## RbKAsH (Cm, No. 8)
r2SCAN+rVV10 shifted to the HSE06 gap results
refractive index at 589 nm at 5° to the c axis: 2.04
refractive index at 589 nm nearly normal to the bc plane: 2.46
refractive index n_b at 589 nm: 2.48

## Tl2MgBr8 (C2/c, No. 15)
r2SCAN+rVV10 results
energy above the ground-state hull: 43 meV per atom
cohesive energy of the solid: 2.51 eV per atom
crystallographic density D_x: 4.99 g/cm³
ΔH_f (incl. SOC): -0.835 eV per atom

## La5CO4 (Immm, No. 71)
r²SCAN results
remark: metallic, and in good metals electrons carry most of the heat
K/G: 1.90
v_l: 5.39 km/s
transverse elastic wave velocity v_t: 3.00 km/s
mean sound velocity v_m: 3.34 km/s
Debye characteristic temperature: 380 K
glass limit of κ_lat: 0.93 W/mK

## Rb3Mo10O30 (C2/m, No. 12)
r2SCAN+U results
mean net atomic charge of Rb from Bader analysis: 0.92 e
mean net atomic charge of Mo from Bader analysis: 2.79 e
mean net atomic charge of O from Bader analysis: -1.02 e

## NaGdTe4 (P4/nbm, No. 125)
r2SCAN+rVV10 results
effective mass of electrons: 0.76 mₑ

## Sc2Co3Si4 (Cmce, No. 64)
r²SCAN results
ε′(633 nm): 2.1
imaginary permittivity ε″ at 633 nm: 16

## AgCuNp2O8 (P-1)
HSE06 results
calculated bandgap: 1.9 eV

## LaAgZnAl2 (I-4m2)
r²SCAN results
partial DOS of La 5d states at E_F per eV and La atom: 0.74
partial DOS of La 4f states at E_F per eV and La atom: 0.074
partial DOS of Ag 4d states at E_F per eV and Ag atom: 0.057
partial DOS of Zn 3d states at E_F per eV and Zn atom: 0.011
partial DOS of Al 3p states at E_F per eV and Al atom: 0.35

## CsCuCo2Cl8 (R-3)
r2SCAN+U+rVV10 results
E_form: -1.1 eV per atom

## Cs8Au3HBr4 (R-3m, No. 166)
r2SCAN+rVV10 results
electric field gradient (EFG) V_zz at hydrogen nuclei: 0.00 ×10²¹ V/m²

## K3HCl2 (P-3m1, No. 164)
HSE06 results
calculated min. direct gap: 5.42 eV
calculated SOC-corrected band gap: 4.81 eV

## copper oxychloride (P21/m, No. 11)
r2SCAN+rVV10 results
K/G: 2.01
v_l: 4.72 km/s
transverse elastic wave velocity v_t: 2.58 km/s
mean sound velocity v_m: 2.88 km/s
Debye characteristic temperature: 389 K
glass limit of κ_lat: 1.1 W/mK

## La3Se5 (P63/mcm, No. 193)
r2SCAN+rVV10 results
La–Se nearest-neighbor distance: 2.99 Å
Se–Se nearest-neighbor distance: 2.99 Å

## Cu5Zn2Si (I4/mmm, No. 139)
r²SCAN results
interband contribution to ε_2 at 0.5 eV: 52
interband contribution to ε_2 at 0.75 eV: 19
interband contribution to ε_2 at 1 eV: 13
interband contribution to ε_2 at 1.25 eV: 12
interband contribution to ε_2 at 1.5 eV: 10
interband contribution to ε_2 at 2 eV: 12

## Sr2Mg5Si3 (P4mm, No. 99)
r²SCAN results
E_form: -0.3 eV per atom

## CsMnP (P4/nmm)
HSE06 results
calculated bandgap: 1.6 eV